Computed values

According to PBEsol, Li2Ni2B (No. 127) has a theoretical band gap of 0.00 eV.
At the HSEsol level, BPH (No. 8) shows a theoretical band gap of 2.80 eV.
At the HSE06 level, NiTiF8 (No. 15) shows a theoretical band gap of 3.55 eV.
According to r2SCAN+U, chromium(III) borate (No. 62) has a theoretical band gap of 2.58 eV.
According to r²SCAN, TiMo2B2 (No. 127) has a theoretical band gap of 0.00 eV.
According to HSE06, Rb3W2O8 (No. 2) has a theoretical band gap of 4.81 eV.
At the r2SCANh level, BaSnAs2 (No. 140) shows a theoretical band gap of 0.47 eV.
According to GW (G0W0@r2SCAN), Ac2O2S (P-3m1) has a theoretical band gap of 4.64 eV.
According to r²SCAN, BaCuBe12 (No. 226) has a theoretical band gap of 0.00 eV.
At the HSE06 level, AgCuSiS3 (Cc) shows a theoretical band gap of 2.54 eV.
According to r²SCAN, Sb2SiO5 (No. 4) has a theoretical band gap of 3.46 eV.
At the HSE06 level, tetragonal scheelite BVO shows a theoretical band gap of 3.41 eV.